First-principles data

compound & space group & case & theory & remark & result \\
\hline
La2Zn4Ga3Sn & P-4m2 & neutral B interstitial, 30-atom cell & HSE06 & - & density of states within about 0.4 eV of the Fermi level 0.280 states/eV per atom \\
BrCl$_2$LiMg & P2$_1$/m, #11 & (100) slab, 12.5 Å thick film & PBEsol & - & ionization energy 7.29 eV \\
ordered Sn$_{0.75}$Ge$_{0.25}$O$_2$ & Immm, #71 & - & HSE06 & - & calculated smallest direct gap 2.978 eV \\
YCo2Ge2 & P4/nmm & - & MACE-MPA-0 (machine-learned potential) & without LO-TO splitting & highest zone-center phonon 262 cm⁻¹ \\
PdSSn & Pca2$_1$, #29 & (010) slab, 18.3 Å thick film & HISS & doubtful: the k-points may have missed a band edge, or a crossing of bands & calculated smallest direct gap 0.582 eV \\
Sc7Rh2Se2 & - & (010) film, about 14 Å thick (on the ordered crystal's own axes), with Ir for the outermost Rh & vdW-DF2 & - & work function 4.17 eV \\
AlCuZn$_2$ & I4/mmm, #139 & - & r2SCAN & - & lattice constant a 3.761 Å; lattice constant c 7.732 Å; density 6.720 g/cm³; mean distance to the nearest neighbour 2.659 Å; shortest distance between two atoms 2.659 Å \\
NSc$_2$Y & R-3m, #166 & neutral antisite yttrium on the scandium sublattice (YSc), supercell size: 36 atoms, reference: pure elements & LDA & doubtful: it includes the strain energy of another functional's geometry & formation energy 0.25 eV \\
ZnC$_4$H$_4$O$_4$ & C2, #5 & - & HSE06 & - & calculated widest gap near the Fermi level 6.973 eV; calculated gap between filled and empty levels 6.973 eV \\
AsN$_3$Zr$_4$ & Pm-3m, #221 & - & r2SCAN & - & density 6.981 g/cm³; mean distance to the nearest neighbour 2.429 Å; lattice constant a 4.858 Å; mean distance from N to its 6 nearest neighbours 2.429 Å; mean distance from As to its 6 nearest neighbours 2.429 Å \\
ordered In$_{0.25}$Ga$_{0.75}$Se$_{0.75}$S$_{0.25}$ & - & zinc at the gallium position (ZnGa) (next to 1 In, 1 S and 2 Se) in a sheet, 1-in-12 replacement & MACE-MPA-0 (machine-learned potential) & - & substitution energy 0.12 eV \\
CaCoGa$_4$Ni$_2$ & R-3m, #166 & (11-20) slab, 6.0 Å thick film & HSE06 & - & calculated band gap 0.00 eV \\
TiNbCAs & P-3m1 & (11-20) surface, 8.1 Å film & optB88-vdW & - & calculated band gap 0.00 eV \\
As$_2$Mo & C2/m, #12 & - & HSE06 & - & density of states within about 0.4 eV of the Fermi level 0.213 states/eV per atom \\
ordered LiBSe$_{0.5}$S$_{1.5}$ & C2, #5 & - & RPA@r²SCAN & - & energy of mixing from LiBSe2 and LiBS2 in the I-42d structure 5.433 meV/atom \\
Ca$_2$Na$_3$O$_6$Ta & Fddd, #70 & chlorine at the oxygen position (ClO) (site 1 of 2), 1-in-12 replacement & LDA & - & net spin moment of the cell 0.906 μB \\
BaGeZn & - & film with its surfaces parallel to the (11-20) planes, around 9 Å in thickness & optB88-vdW & - & ionization energy 2.60 eV \\
AgAl$_3$Ni & I4mm, #107 & - & r2SCAN & - & lattice constant a 2.792 Å; lattice constant c 18.62 Å \\
Ba$_2$CrNbO$_6$ & Fm-3m, #225 & cobalt at the chromium position (CoCr), 1-in-4 replacement & HSE06 & not the ground state & calculated gap between filled and empty levels 1.431 eV; net spin moment of the cell 13 μB; largest spin moment on one atom 3.175 μB \\
LaPdCuSn2 & P4/nmm & - & OFR2 & doubtful: it includes the strain energy of another functional's geometry & formation energy -0.68 eV per atom \\
YRhZn & P31m & neutral Rh-on-Y antisite, 27-atom cell & HISS & - & density of states within about 0.4 eV of the Fermi level 0.343 states/eV per atom \\
Sc2O & P-3m1 & (11-20) surface, 6.4 Å film & r2SCAN & - & work function 3.23 eV \\
Ba$_2$H$_2$S & P-3m1, #164 & (11-20) slab, 8.9 Å thick film & PBEsol & - & surface energy 0.53 J/m² \\
Al$_4$BaO$_7$ & P6$_3$/m, #176 & - & r2SCAN & - & volume 11.6 Å³ per atom \\
chalcostibite CuSbS2 & Pnma & As substituting for Cu, 1 in 8 & HSE06 & doubtful: it includes the strain energy of another functional's geometry & substitution energy 2.91 eV \\
BrSbSr$_2$ & I4$_1$/amd, #141 & - & HSE06 & - & formation energy -1.66 eV per atom \\
CoIr$_2$Ru & Cm, #8 & (010) slab, 4.0 Å thick film & PBEsol+DMFT & - & largest lasting moment of a d shell in the paramagnet 1.123 μB; largest instantaneous moment of a d shell 1.752 μB; mass enhancement of the quasiparticles 1.696 \\
Ba3Mg4La & P4/mmm & (110) surface, 11.7 Å film & PBEsol & - & density of states within about 0.2 eV of the Fermi level 1.210 states/eV per atom \\
CaFe$_4$Si$_4$Zr & P4/mmm, #123 & neutral vacancy on the zirconium sublattice (VZr), supercell size: 40 atoms, reference: pure elements & HSE06 & doubtful: it includes the strain energy of another functional's geometry & formation energy 4.93 eV \\
S$_5$Se$_5$Sn$_4$Ta & Cm, #8 & - & HSE06+D3(BJ) & doubtful: it includes the strain energy of another functional's geometry & formation energy -0.59 eV per atom \\
CaRuFeP2 & I-4m2 & Te substituting for P, 1 in 10 & r2SCAN & - & lattice constant a 3.953 Å; lattice constant c 10.28 Å; mean distance from the doped site to its 4 nearest neighbours 2.511 Å; change in volume per atom 4.979 % \\
CsK2AsO4 & I-42m & (100) surface, 15.9 Å film & r2SCAN & - & surface energy 0.37 J/m² \\